DFT results

film of a-Zr₀.₈Mg₀.₂O₁.₅₄N₀.₁₇ on GaN
functional: r2SCAN with hybrid band edges
remark: a learned potential made the glass; this method failed a lab check: barrier for electrons
electron barrier height: 1.248 eV

WP2 on ZnO(10-10)
functional: r2SCAN with HSE06 band edges
remark: this method failed its lab check
n-SBH: -0.05 eV
p-SBH: 2.55 eV